| Formula | Symmetry | Case | Method | Remark | Result | experiment |
|---|---|---|---|---|---|---|
| wurtzite BeO | - | +1.5% (11-20) biaxial strain, out-of-plane dimension fixed | HSE06+BSE | - | binding energy of the lowest direct exciton 0.641 eV; energy of the lowest bright exciton 8.531 eV; refractive index at 589 nm with excitons 1.797 | unstrained BeO (hexagonal, P63mc): refractive index = 1.72 (at 589 nm); unstrained BeO (wurtzite, P63mc): exciton binding energy = 0.175 eV |
| triclinic Au<sub>2</sub>SbAsS<sub>4</sub> | #1 | (010) in-plane biaxial strain of -3% | PBEsol | without LO-TO splitting | top optical phonon 403 cm-1 | - |
| orthorhombic NiGe<sub>2</sub> | #58 | - | r2SCAN | - | density 7.369 g/cm³; mean distance to the nearest neighbour 2.391 Å; lattice constant a 5.680 Å; lattice constant b 5.821 Å; lattice constant c 2.780 Å; mean distance from the Ni site to its 6 nearest neighbours 2.398 Å | - |
| rhombohedral SrGeS<sub>2</sub> | #166 | - | DSH | - | theoretical smallest direct gap 2.457 eV | - |
| monoclinic Ca<sub>3</sub>PF<sub>3</sub> | #11 | - | PBEsol | - | lowest optical phonon at the zone centre (negative if imaginary) -101.2 cm⁻¹ | - |
| monoclinic Cd<sub>3</sub>MgSeSTe<sub>2</sub> | #6 | - | r2SCAN | - | volume 30.4 Å³/atom | - |
| cubic Zn<sub>2</sub>Si | #225 | - | LDA | - | density of states within about 0.2 eV of the Fermi level 0.218 states/eV per atom; mean Fermi velocity 10.22 10⁵ m/s | - |
| rhombohedral AlGaP<sub>2</sub> | #160 | - | r2SCAN | - | energy of formation -0.63 eV/atom | - |